DFT results

compound  symmetry  case  functional  remark  result
HfZr2N3  P-3m1  Sn substituting for Hf, 1 in 4  DFT (r2SCAN)  -  DOS near EF (about ±0.4 eV) 0.317 states/eV per atom
SrAu5  P6/mmm  -  PBE+D3(BJ)  -  DOS near EF (about ±0.4 eV) 0.350 states/eV per atom
HfPtSe2Te2  -  substitutional Zr impurity at the Hf site in a sheet, 1 in 6  DFT (LDA)  -  DOS near EF (about ±0.4 eV) 0.258 states/eV per atom
ordered Ta0.25Nb0.75SSe  P3m1  substitutional N impurity at the S site (site 1 of 4), 8.33% N  PBE+D3(BJ)  doubtful  DOS near EF (about ±0.4 eV) 0.675 states/eV per atom
Lu2CoGa8  P4/mmm  -  DFT-PBE  -  DOS near EF (about ±0.4 eV) 0.354 states/eV per atom
Pt2Bi3Sb  R-3  -  DFT-PBEsol  -  DOS near EF (about ±0.4 eV) 0.326 states/eV per atom; Hill shear modulus 36.07 GPa; Young's modulus E in the Hill approximation 96.67 GPa; C11 143.0 GPa; C12 78.59 GPa; C13 80.23 GPa
TiNbAl6  C2/m  substitutional Zn impurity at the Al site (next to 8 Al, 1 Nb and 3 Ti), 16.7% Zn  TPSS  -  DOS near EF (about ±0.4 eV) 0.426 states/eV per atom
Ta2W4CN5  Cm  substitutional O impurity at the N site (site 2 of 5), 20% O  DFT (LDA)  -  DOS near EF (about ±0.4 eV) 0.339 states/eV per atom
Ag3Al4  I4/mmm  neutral N interstitial, 35-atom cell  DFT (LDA)  -  DOS near EF (about ±0.4 eV) 0.336 states/eV per atom
Hf4TiCrC2N4  Amm2  -  DFT (r2SCAN)  -  DOS near EF (about ±0.4 eV) 0.269 states/eV per atom; spin polarization ratio near the Fermi energy 6.32 %; maximum atom-resolved spin moment 2.942 μB
AlB2-type YB2  -  neutral interstitial C atom, under -1% of biaxial strain in the (0001) plane, 36-atom cell  DFT (LDA)  -  DOS near EF (about ±0.4 eV) 0.318 states/eV per atom
cubic BaPtAs  -  -  DFT-PBE  -  DOS near EF (about ±0.4 eV) 0.415 states/eV per atom
TiMoSe4  P-6m2  substitutional vanadium impurity at the Mo site, 1 in 4  rev-vdW-DF2  -  DOS near EF (about ±0.4 eV) 0.471 states/eV per atom
TaSiC2  P3m1  substitutional vanadium impurity at the Ta site (site 2 of 2), 25% V  DFT (r2SCAN)  -  DOS near EF (about ±0.4 eV) 0.257 states/eV per atom
FeCoB  Fmmm  substitutional C impurity at the B site, 25% C  AM05  -  DOS near EF (about ±0.4 eV) 0.866 states/eV per atom; spin polarization ratio near the Fermi energy -39.58 %; total magnetization of the cell 12.4 μB; maximum atom-resolved spin moment 2.014 μB
ZrMoS4  R3m  -  rev-vdW-DF2  doubtful  DOS near EF (about ±0.4 eV) 0.186 states/eV per atom
TiNb2CN2  I4mm  O substituting for N (next to 5 Nb and 1 Ti), 25% O  DFT (r2SCAN)  -  DOS near EF (about ±0.4 eV) 0.388 states/eV per atom
Nb2W3  I4/mmm  neutral W vacancy defect (next to 8 W), 25-atom cell  rev-vdW-DF2  -  DOS near EF (about ±0.4 eV) 0.755 states/eV per atom
rock-salt HfN  Fm-3m  -  WC  -  DOS near EF (about ±0.4 eV) 0.291 states/eV per atom
ordered W0.8Mo0.2N  P-6m2  neutral W vacancy defect (site 1 of 2), 40-atom cell  DFT-PBE  -  DOS near EF (about ±0.4 eV) 0.404 states/eV per atom
TaWN2  P-6m2  O substituting for N, 5.56% O  DFT (r2SCAN)  -  DOS near EF (about ±0.4 eV) 0.371 states/eV per atom
HfWS2Se2  P3m1  neutral Se vacancy defect (next to 3 W), 24-atom cell  rVV10  -  DOS near EF (about ±0.4 eV) 0.290 states/eV per atom
FeAg3  Pm-3m  -  DFT-PBE  not the ground state  DOS near EF (about ±0.4 eV) 1.192 states/eV per atom; spin polarization ratio near the Fermi energy -75.62 %; maximum atom-resolved spin moment 2.951 μB
Cu5ZnS4Te2  P3m1  substitutional P impurity at the S site (site 3 of 4), 8.33% P  PBE+D4  -  DOS near EF (about ±0.4 eV) 0.410 states/eV per atom
ordered W0.5Mo0.5Te2  Pm  -  optB88-vdW  -  DOS near EF (about ±0.4 eV) 0.325 states/eV per atom
Ti7CrCN3  C2  -  DFT-PBE  -  DOS near EF (about ±0.4 eV) 0.547 states/eV per atom; formation energy referenced to the C222 phases of Ti8CN3 and Cr8CN3 8.024 meV per atom
TiTaGe2Si2  C2  substitutional Hf impurity at the Ta site, 1 in 6  DFT-PBEsol  -  DOS near EF (about ±0.4 eV) 0.293 states/eV per atom
Zr3TiPt4Si4  Pm  neutral Ti-on-Zr antisite (next to 6 Pt, 5 Si, 2 Ti and 2 Zr), 24-atom cell  DFT-PBEsol  -  DOS near EF (about ±0.4 eV) 0.362 states/eV per atom
BC8 Ge  -  -  DFT (r2SCAN)  -  DOS near EF (about ±0.4 eV) 0.149 states/eV per atom
Co3Ni3P4  Pmm2  neutral P vacancy defect (next to 4 Co and 3 Ni), 30-atom cell  DFT-PBE  doubtful: the average over energy may be far from the value at the Fermi level itself, and can even change the other way  DOS near EF (about ±0.4 eV) 0.430 states/eV per atom
Al4HfZrC5  R3m  substitutional N impurity at the C site (site 4 of 5), 20% N  DFT-PBE  -  DOS near EF (about ±0.4 eV) 0.083 states/eV per atom
Hf3ZrTi2N6  Pm  -  DFT (LDA)  -  DOS near EF (about ±0.4 eV) 0.361 states/eV per atom